HCHO(ads) → HCO(ads) + H(ads) on Ru(0001) with 1.3 nm⁻² of preadsorbed 2,4-dimethylpentadienyl, 1.59 nm² cell, dmpd: 2,4-dimethylpentadienyl
functional: RPBE//rev-vdW-DF2
remark: the clean surface's cell may differ in width
transition-state destabilization relative to the clean surface, both energies referenced to the gas (positive = less stable): 0.10 eV

the reaction BBr* + H* → HBr* + B* on W(110)
functional: RPBE//rev-vdW-DF2
remark: not checked against measurements
reaction energy for separately adsorbed reactants and products: 1.82 eV

polar orthorhombic (Pca21) ZrO2 with N on 3.12% of the anion sites and compensating vacancies on 1.56% of the O sites, (111) film at +2% biaxial strain, Zr32O61N2 cell, uniform polarization reversal with oxygen crossing the cation planes, through Pbcm
functional: DFT-LDA
remark: not checked against measurements
barrier height for polarization switching: 161.9 meV per formula unit
ΔE between final and initial polarization states, E_final − E_initial, with dopants kept on their original sites: 16.7 meV per formula unit
ferroelectric polarization Ps along c, half of the total reversal 2P_s: 69.3 μC/cm2

α-cristobalite SiO2(101) with 4.9 single silanols per nm², reaction O-H* + ZnMe2 → O-ZnMe* + CH4 (first ligand exchange), 1.63 nm² cell
functional: HSE06-D3(BJ)//r2SCAN+rVV10 with a ωB97M-V cluster correction
remark: r2SCAN+rVV10 missed its lab check on barriers
energy barrier relative to the adsorbed reactants: 0.74 eV
transition-state energy relative to the separated reactants: 0.18 eV
reverse energy barrier from the product state before desorption: 1.66 eV
effective activation barrier E_eff (maximum height of any state above any preceding state, desorption included): 0.74 eV

4H-SiC, P_C–Sc_Si pair, on the quasi-cubic site of C and the quasi-cubic site of Si, net spin 1 μB at charge +1 and 0 μB at charge 0
functional: DD-r2SCAN + one-dimensional multiphonon theory with HSE06 coupling
remark: from an extrapolated curve; near or past the s-wave limit, so it only shows fast capture; such values missed their lab check badly, and real capture can be far faster
direct multiphonon hole capture cross-section at 300 K, charge state 0: 2.9e-14 cm²

β-Ga2O3 in C2/m, Cl on O's site next to Fe on Ga's site, charge +1, spin 5/2, on the O site with 3 Ga at a mean 1.91 Å and the Ga site with 6 O at a mean 2.00 Å, about C1 symmetry, nucleus: Cl with 2 Ga at 2.27 to 2.40 Å and 1 Fe at 2.40 Å, part of the defect, 2.4 Å from the atom with the most spin
functional: DD-PBE0 on HSE06 geometries
³⁵Cl nuclear quadrupole coupling constant e²qQ/h: -14.9 MHz
N↑ − N↓ in the atom's Voronoi cell: 0.060 electrons

amorphous Ga-Zn oxide (Ga:Zn = 1:5), Zn atom (neighbours O at 1.87 and 1.99 Å; nearest metal Zn at 2.98 Å; 3.3 Å from the defect) with the most spin in its sphere at an O vacancy holding one H (charge 0; as H on metal; the missing O was bonded to 2 Ga and 1 Zn; nearest metals Ga at 1.7 Å, Zn at 2.0 Å, Ga at 2.9 Å, Zn at 3.0 Å and Zn at 3.3 Å)
functional: HSE06 on r2SCAN geometries
remark: a learned potential made the glass; it may ionize in a larger cell; this form is never the stable one in HSE06
s-orbital spin population in the atom's PAW sphere: 0.148 electrons
on-site p spin magnetisation within the PAW radius: 0.061 electrons
on-site d spin population (PAW sphere): -0.001 electrons

non-crystalline In–Ga–Zn oxide with [In]:[Ga]:[Zn] = 2:3:1, In atom (bonded to 6 O; to 5 O without the defect; 3.12 Å from the defect) at interstitial H (charge -1; as a hydroxyl; nearest metals Ga at 2.3 Å, Zn at 2.5 Å, In at 2.6 Å, Ga at 3.1 Å and In at 3.1 Å)
functional: r²SCAN
remark: not checked against measurements; a learned potential made the glass; metals trap two of the electrons, and in HSE06 such forms are almost never as stable as charge +1; includes a lasting rearrangement of the glass; without the cell's charged background, about 0.2 eV higher per unit of positive charge; with the core hole its sign may differ
initial-state indium 1s core-electron binding energy minus its mean value in the film without defects: 0.15 eV
change in the atom's initial-state In 1s binding energy on introducing the defect: 0.08 eV

non-crystalline In-Zn oxide of metal composition In:Zn = 1:3, nearest metal to an H on metal at an O vacancy holding two H (charge +2)
functional: LAK on r2SCAN geometries
remark: such values missed their lab check; a learned potential made the glass
mean absolute ⁶⁷Zn quadrupolar coupling constant C_Q over 5 sites where that atom is Zn: 16.1 MHz
smallest magnitude of C_Q = e²qQ/h for ⁶⁷Zn among 5 sites where the species is Zn: 11.2 MHz
largest absolute ⁶⁷Zn NQCC (C_Q) of 5 sites with Zn in that position: 24.7 MHz
⁶⁷Zn C_Q magnitude std. dev. (1σ, 5 Zn sites): 5.4 MHz

(2×1)-reconstructed Ge(100) surface with each dimer capped by one SH and one H and all SH on the same side of the row, band of the Ge-H stretch of GeH bonded to three Ge (one mode per cell) at the reacting site after the step S-H* + MoO2Cl2 → S-MoO2Cl* + HCl, cell area 1.3 nm²
functional: r2SCAN+rVV10
remark: the product may have lower forms
harmonic frequency: 2079 cm^-1
anharmonic frequency (Morse estimate): 1998 cm^-1
harmonic freq. (deuterated, H → D): 1480 cm^-1

bare w-ZnO(101̄0), F atom (bonded to Mo; F-Mo 1.83 Å; one of 2 alike) of intact adsorbed MoF6, surface coverage 0.75 nm⁻²
functional: PBEsol ΔSCF on r2SCAN+rVV10 geometries
remark: not checked against measurements; at best metastable, as a reacted form is lower; a bond of the surface opens; less sure, as electrons probably drifted into a level that the hole pulls down
ΔBE(F 1s) vs. F bonded to Mo in MoF₆(g): -3.03 eV

Al,Mo-codoped polar orthorhombic HfO₂ (Pca2₁) with 6.25% Al and 3.12% Mo on the cation sites, stress-free, one Hf₂₉Al₂MoO₆₄ SQS, most favourable unconstrained ferroelectric reversal path identified in a cell of 32 f.u.
functional: r²SCAN
remark: not checked against measurements; the saddle is unconfirmed
barrier height for polarization switching: 30.9 meV per formula unit

the reaction Rh(acac)(cod)* → Rh(cyclo[CH2CH2CHCHCH2CHCHCH])(acac)* + H* on Rh(211) precovered with 11.2 H per nm², 1.78 nm² cell, acac: acetylacetonate, cod: 1,5-cyclooctadiene
functional: harmonic transition-state theory on RPBE//rev-vdW-DF2
remark: may be too fast, as any rise to the separated fragments isn't counted; the reactant is unbound in this method, so this means little
log10 of the forward rate coefficient in s⁻¹ at 200 °C: 6.9
log10 of the forward rate coefficient in s⁻¹ at 300 °C: 8.0
log10 of the forward rate coefficient in s⁻¹ at 400 °C: 8.8

Si(110), with one H on each top Si atom, etch step H2O2(g) → H2O (near the surface, with no covalent bond to it) + O (on the site's own Si and its neighbour Si), with the surface's Si-Si (the named bond) parted (the first reaction of H2O2 near the Si-Si chain bond of (*Si)(*SiH)Si(OH)2; once the site has reacted with 1 H2O), 1.25 nm² cell
functional: transition-state theory on HSE06-D3(BJ)//r2SCAN+rVV10 with a CCSD(T) cluster correction
remark: r2SCAN+rVV10 missed its lab check on barriers; another bond may react more easily
common logarithm of the rate in s⁻¹ per empty site for crossing the barrier from the gas at 1 Torr and 25 °C: -8.0
common logarithm of the rate in s⁻¹ per empty site for crossing the barrier from the gas at 1 Torr and 250 °C: -3.9
common logarithm of the rate in s⁻¹ per empty site for crossing the barrier from the gas at 1 Torr and 600 °C: -1.5
log₁₀[k(25 °C)/s⁻¹] for reaction from the adsorbed complex: -4.7
log₁₀[k(250 °C)/s⁻¹] for reaction from the adsorbed complex: 2.7
log₁₀[k(600 °C)/s⁻¹] for reaction from the adsorbed complex: 6.7

bond scission in adsorbed AlH₂(N(CH₃)₃) yielding the adsorbates AlH₂ and N(CH₃)₃ on the Pt(111) facet
functional: harmonic transition-state theory on r2SCAN+rVV10//rev-vdW-DF2
remark: the same calculation in rev-vdW-DF2 missed its lab check on barriers; a bond is so stretched that an adsorbate may be little more than its pieces; the path may rise further; only an estimate, as no saddle converged; further bonds break past the saddle
log10 of the reverse rate constant in s⁻¹ at 300 °C, per site at unit coverages: -20.0

aqueous oxidation of the Si-P bond of Si(OH)3-PH2 (a cluster model of phosphorus-doped silicon) by peracetic acid, stepwise oxidation mechanism, 3 additional explicit waters, etchant concentration 1 mol/L
functional: ωB97M-V/C-PCM//B3LYP-D4
remark: this method missed its lab check; the change with temperature is unreliable; B3LYP-D4 and ωB97M-V disagree, so the saddle may be misplaced
base-10 logarithm of the per-bond Eyring rate in s⁻¹ at 80 °C and an etchant concentration of 1 mol L⁻¹: -1.9

non-crystalline In-Ga oxide of metal composition In:Ga = 1:2, O atom (neighbours Ga at 1.77 Å (which has 4 O), In at 2.01 Å (5 O)), sample 4, generated by quenching, no defect introduced, smeared by 1 eV, energy axis anchored to the peak position measured for ZnO
functional: r2SCAN with half a core hole
remark: not checked against measurements; a learned potential made the glass
oxygen K-edge photoabsorption cross section at peak 1 of 2: 0.87 Mb
O K-edge absorption cross section at the 2nd of 2 peaks: 1.01 Mb

non-crystalline In–Ga–Zn oxide with [In]:[Ga]:[Zn] = 3:1:1, O atom (bonded to 2 In and 1 Ga; to 3 In and 1 Ga without the defect; 2.47 Å from the defect) at an O vacancy holding two H (charge +2; as one H on metal and a hydroxyl; the missing O was bonded to 4 In; nearest metals In at 2.1 Å, In at 2.5 Å, In at 2.6 Å, In at 3.1 Å and In at 3.7 Å)
functional: LAK on r2SCAN geometries
remark: such values missed their lab check; a learned potential made the glass
¹⁷O QCC (C_Q): 4.62 MHz

β-Si3N4(0001) with 6.0 F and 6.0 NH per nm², one impact of a neutral 50 eV Ar atom, incident along the normal, aimed at a point 0.1 Å from the highest Si atom, on a line that passes 0.93 Å from F 1.1 Å above the top and 0.10 Å from Si 0.1 Å below the top, slab at 0 K
functional: PBEsol on r2SCAN geometries
remark: not checked against measurements; one trajectory, not a mean
residual energy change ΔE (relaxed slab and departed species at rest minus unperturbed slab and free projectile): 3.78 eV

isolated W(ads) at step B (triangular microfacet) of Cu(111)
functional: transition-state theory on r2SCAN+rVV10
remark: this method missed its lab check on barriers; the adatom is metastable, as it's lower once it enters or rearranges the surface; functionals disagree on its spin; the prefactor is assumed, and may be tenfold off; only a scale, as the barrier is under 3 kT
push-out rate per path for descending the step at 25 °C: 6.3e+11 s⁻¹
push-out rate per path for descending the step at 100 °C: 6.9e+11 s⁻¹
push-out rate per path for descending the step at 250 °C: 7.7e+11 s⁻¹
push-out rate per path for descending the step at 400 °C: 8.2e+11 s⁻¹

cubic Ga₃AlP₄ in #215, Nᵢ center, ordered compound, μi set to the pure elements
functional: rev-vdW-DF2 with HSE06 band edges
remark: a lower state may be missing; not checked against measurements
defect formation energy at mid-gap: 2.07 eV
q minimizing the formation energy E_f(q) at EF = Eg/2 above the VBM: -1 e

amorphous InGaZnO₄ with 6.9 OH/nm², gain peak (mostly the O-H stretch of weakly hydrogen-bonded OH bonded to two Zn) in the infrared difference spectrum (after less before, reacting groups only, field normal to the surface, 20 cm-1 line width) of the step O-H* + O-MoO2Cl* → (O)2MoO2* + HCl (earlier: MoO2Cl2 binds at O-H and loses Cl as HCl), cell area 1.2 nm²
functional: r2SCAN+rVV10
remark: such values missed their lab check in r2SCAN+rVV10; one small patch, and a learned potential made the glass; the product may have lower forms
harmonic frequency: 3777 cm^-1

H₂O* → OH* + H* on ethylbenzene-precovered Mo(321) (1.2 molecules/nm²), 1.67 nm² cell, PhEt: ethylbenzene
functional: r2SCAN+rVV10//rev-vdW-DF2
remark: not checked against measurements
reaction energy for separately adsorbed reactants and products: -1.95 eV

h-BN in P63/mmc, N on B's site next to a vacancy of B, at the measured lattice, charge -2, spin 1/2, about C1 symmetry, nucleus: N with 1 N at 1.42 Å and 2 B at 1.46 to 1.52 Å, 1.42 Å from the atom with the most spin
functional: HSE
¹⁴N isotropic hyperfine coupling constant: -3.65 MHz
dipolar hyperfine coupling T of ¹⁴N (A∥ = A_iso + 2T): 1.82 MHz
e²Qq/h (¹⁴N): 5.29 MHz
quadrupole asymmetry parameter: 0.38
N↑ − N↓ in the atom's Voronoi cell: 0.024 electrons
s-orbital spin population in the atom's PAW sphere: -0.001 electrons

hexagonal La₂O₃, N_O–Y_La pair, charge 0, spin 1/2, on the O site with 6 La at a mean 2.73 Å, about Cs symmetry, nucleus: N with 1 Y at 2.69 Å, 5 La at 2.71 to 2.87 Å and 2 O at 3.05 Å, part of the defect and with the most spin
functional: DD-PBE0 on HSE06 geometries
¹⁴N isotropic hyperfine coupling constant: 12.9 MHz
dipolar hyperfine coupling T of ¹⁴N (A∥ = A_iso + 2T): 35.7 MHz
e²Qq/h (¹⁴N): 6.16 MHz
N↑ − N↓ in the atom's Voronoi cell: 0.893 electrons

dangling bond of N3≡Ga• type near the GaN(0001)/HfO₂ interface, 0.7 Å into the GaN from interface 1, the Ga face, (0001), of GaN against HfO2, total charge 0, reaction: Ga• + H2O → Ga-OH + H
functional: RPBE
remark: one path at one site in one model; the end was held apart, and is no minimum; the released atom ends up bonded, not free; not checked against measurements
EFS − E(DB⁰) − E(H₂O, gas): 1.16 eV

pristine Ag(111), ordered monolayer of the phosphonic acid C7H9O3P (R-PO(OH)2 → RPO3H* + ½ H2, R = benzyl)
functional: BEEF-vdW on rev-vdW-DF2 geometries
remark: not checked against measurements; a small difference, which magnifies errors
ΔE per added molecule (3.47 → 3.97 molecules/nm², ΔE < 0 favorable): -1.0 eV
ΔE per added molecule (3.97 → 4.63 molecules/nm², ΔE < 0 favorable): -0.8 eV

gaseous Ti(CH3CH(CH3)O)(N(CH3)2)3
functional: ωB97X-D3(BJ)
μ_tot: 0.69 D

polar orthorhombic (Pca21) HfO2 with Sc on 6.25% of the cation sites and W on 3.12% of the cation sites, stress-free, one quasi-random Hf29Sc2WO64 cell, lowest unconstrained path found for polarization reversal in 32 formula units
functional: HSE06 on r2SCAN+rVV10 geometries
remark: not checked against measurements
barrier height for polarization switching: 67.9 meV per formula unit

one Se atom on free-standing monolayer 1H-WSe2 with two Se vacancies, one in each face and as close as they can be, at the transition state for passing through
functional: r2SCAN+rVV10
remark: bonds of the sheet break open; changing places with one of the sheet's atoms may be far easier
separation from the middle plane of the host sheet: 0.00 angstrom
q_Bader(Se): -0.67 e
on-site magnetic moment of Se within the PAW radius: 0.07 μ_B
distance from the guest Se to the nearest W atom in the sheet: 2.35 angstrom
maximum atomic displacement in the sheet: 0.74 angstrom
energy cost of deforming the sheet: 4.68 eV

ferroelectric orthorhombic (Pca2_1) Hf₀.₅Zr₀.₅O₂(111) sandwiched between short-circuited Pt(111) electrodes, 8 cation layers thick, ordered cation sublattice, fcc Pt matched to the film's in-plane cell, single-domain model with abrupt interfaces, polarization taken relative to cubic fluorite, P-head interface
functional: r2SCAN+rVV10
remark: not checked against measurements; an electrode reconstructed
interface distance d from the film's terminal cations to the electrode's first atomic layer: 2.77 angstrom
buckling of the first electrode layer: 0.32 angstrom
area-normalized Bader charge of the adjacent half-electrode: -1.66 e/nm²
average net Bader charge of the outermost O in the film: -1.24 e
height of the film's outermost O atom relative to its last cation plane: 0.82 angstrom

Si–C bond cleavage in the SiC or SiCO cluster model Si(OH)F₂-CH₂SiH₃ by H₃PO₄ in aqueous solution, associative pathway, 3 additional explicit waters, etchant concentration 1 mol/L
functional: ωB97M-V/SMD//B3LYP-D4
remark: this method missed its lab check
reactant-complex free energy at 25 °C, referenced to the free reactants: 18.6 kJ/mol
free energy of the Si–O bond-forming transition state TS1 relative to the isolated reactants at 25 °C: 35.9 kJ/mol
Gibbs free energy of the intermediate (adduct) relative to the separated reactants at 25 °C: 33.6 kJ/mol
free energy of the second transition state (Si–C bond breaking, 2 hydrogen transfers) with respect to the isolated reactants at 25 °C: 164.0 kJ/mol
product-complex free energy at 25 °C, referenced to the free reactants: -51.2 kJ/mol